Computed values

Task: estimate the AM05 result for tetragonal HgCu4 in I4/m.
Answer: electronic density of states near the Fermi level (within about 0.2 eV) 0.284 states/eV per atom

Q: What does r2SCAN+D3(BJ) give for rhombohedral V2CSe2 in R-3m?
A: The electronic density of states near the Fermi level (within about 0.2 eV) is 0.273 states/eV per atom.

Q: What does LDA give for trigonal SnGe2 in P-3m1 ((0001) biaxial strain, ε∥ = +1%, ε⊥ = 0)?
A: The electronic density of states near the Fermi level (within about 0.2 eV) is 0.045 states/eV per atom, the strain energy is 2.409 meV per atom and the direction-averaged in-plane stress σip (positive for tension) is 1.446 GPa.

Task: estimate the LDA result for tetragonal PbTiSe3 in P4mm (remark: doubtful: it relaxed to a cell whose proportions differ from the given one's by over 8%).
Answer: electronic density of states near the Fermi level (within about 0.2 eV) 0.141 states/eV per atom

Task: estimate the LDA result for orthorhombic Cd4SnS3Se2 in Imm2.
Answer: electronic density of states near the Fermi level (within about 0.2 eV) 0.138 states/eV per atom

Q: What does LDA give for rhombohedral TiVC2 in R3m?
A: The electronic density of states near the Fermi level (within about 0.2 eV) is 0.595 states/eV per atom and the mean magnitude of the group velocity on the Fermi surface is 2.412 10⁵ m/s.

Task: estimate the optB88-vdW result for tetragonal TaSiBi in P4/nmm (remark: doubtful).
Answer: electronic density of states near the Fermi level (within about 0.2 eV) 0.364 states/eV per atom

Q: What does vdW-DF-cx give for orthorhombic HfAl5 in Cmmm (+2% [001] uniaxial strain)?
A: The electronic density of states near the Fermi level (within about 0.2 eV) is 0.545 states/eV per atom, the strain energy is 1.656 meV per atom and the uniaxial stress (tension positive) is 1.652 GPa.

Q: What does BLYP+SOC give for tetragonal MgV2Rh3 in P4/mmm?
A: The electronic density of states near the Fermi level (within about 0.2 eV) is 1.177 states/eV per atom.

Task: estimate the r2SCAN result for hexagonal WAl in P6_3/mmc.
Answer: electronic density of states near the Fermi level (within about 0.2 eV) 0.532 states/eV per atom, mean magnitude of the group velocity on the Fermi surface 6.772 10⁵ m/s, Drude plasma energy ħω_p averaged over directions 6.990 eV, ħω_p,ab 6.579 eV, intraband plasma frequency ωp (E ∥ c) 7.749 eV and directionally averaged resistivity–mean free path product 7.641 10⁻¹⁶ Ω m²

Task: estimate the r2SCAN+D3(BJ) result for monoclinic PdSnTe4 in C2/m.
Answer: electronic density of states near the Fermi level (within about 0.2 eV) 0.189 states/eV per atom

Q: What does LDA+SOC give for Mo3Co in Pm-3n?
A: The electronic density of states near the Fermi level (within about 0.2 eV) is 1.303 states/eV per atom, the maximum site-projected spin moment is 0.724 μB and the largest absolute orbital contribution to an atom's magnetic moment is 0.061 μB.

Q: What does HSE06 give for tetragonal ScRhAu2 in P4/mmm?
A: The electronic density of states near the Fermi level (within about 0.2 eV) is 0.137 states/eV per atom.

Task: estimate the r2SCAN result for CrB-type scandium monosilicide in Cmcm.
Answer: electronic density of states near the Fermi level (within about 0.2 eV) 0.481 states/eV per atom, mean magnitude of the group velocity on the Fermi surface 4.522 10⁵ m/s, Drude plasma energy ħω_p averaged over directions 4.000 eV and directionally averaged resistivity–mean free path product 15.07 10⁻¹⁶ Ω m²

Task: estimate the LDA result for orthorhombic YRhZn in Cmcm.
Answer: electronic density of states near the Fermi level (within about 0.2 eV) 0.509 states/eV per atom

Q: What does WC give for hexagonal Ti4AlN2S in P-6m2?
A: The electronic density of states near the Fermi level (within about 0.2 eV) is 0.506 states/eV per atom.

Q: What does WC give for orthorhombic Pt3In in Cmmm?
A: The electronic density of states near the Fermi level (within about 0.2 eV) is 0.562 states/eV per atom and the mean magnitude of the group velocity on the Fermi surface is 4.627 10⁵ m/s.

Task: estimate the HSE06 result for tetragonal CaPtMnSi2 in I-4m2.
Answer: electronic density of states near the Fermi level (within about 0.2 eV) 0.327 states/eV per atom, spin polarisation of the electronic states near the Fermi level 25.77 %, arithmetic mean of the Voigt and Reuss shear moduli 56.57 GPa, E_VRH 143.5 GPa, elastic modulus C11 169.1 GPa and elastic modulus C12 52.84 GPa

Q: What does HSE06 give for Mo3W5 in I-4m2 (on the lattice of Nb3W5)?
A: The electronic density of states near the Fermi level (within about 0.2 eV) is 0.353 states/eV per atom.

Task: estimate the r2SCAN result for hexagonal Ti4GePN2 in P-6m2.
Answer: electronic density of states near the Fermi level (within about 0.2 eV) 0.423 states/eV per atom

Q: What does PBEsol give for hexagonal ScZrPd4Ga2 in P-6m2?
A: The electronic density of states near the Fermi level (within about 0.2 eV) is 0.634 states/eV per atom, the arithmetic mean of the Voigt and Reuss shear moduli is 45.32 GPa, the E_VRH is 123.5 GPa, the elastic modulus C11 is 222.1 GPa, the elastic modulus C12 is 133.4 GPa and the elastic modulus C13 is 102.5 GPa.

Q: What does r2SCAN give for Ta3CN2 in Amm2?
A: The electronic density of states near the Fermi level (within about 0.2 eV) is 0.208 states/eV per atom, the Drude plasma energy ħω_p averaged over directions is 3.743 eV and the directionally averaged resistivity–mean free path product is 20.14 10⁻¹⁶ Ω m².

Task: estimate the HSE12s+SOC result for RuP in Cmcm.
Answer: electronic density of states near the Fermi level (within about 0.2 eV) 0.350 states/eV per atom and mean magnitude of the group velocity on the Fermi surface 6.685 10⁵ m/s

Q: What does HISS+SOC give for orthorhombic NbMo2 in Cmcm (pressure: 2 GPa)?
A: The electronic density of states near the Fermi level (within about 0.2 eV) is 0.355 states/eV per atom.